First-principles data

When PuH₃ in P6₃/mmc is calculated with TASK (remark: not the ground state), the DOS near EF (about ±0.4 eV) is 0.399 states/eV per atom, the electron spin polarization in an energy window around EF is 99.93 % and the maximum spin magnetic moment on a single atom is 4.982 Bohr magnetons.